| Compound | System | Theory | Remark | Result |
|---|---|---|---|---|
| an O vacancy with added 2 H near the interface of amorphous La2O3 on amorphous SiO2 | 1.8 Å into the amorphous La2O3 from interface 1 | HSE06 | one site in one model; the passivant doesn't stay bonded at the defect; its depth differs with its charge; this method missed its lab check | isotropic HFCC (139La) of the atom with the largest spin population, charge state +3 412.8 MHz |
| an O vacancy near the interface of amorphous La2O3 on amorphous HfO2 | 4.5 Å into the amorphous La2O3 from interface 2, at a site bonded to 4 La | HSE06 | one site in one model; this method missed its lab check | isotropic HFCC (139La) of the atom with the largest spin population, charge state +1 340.0 MHz |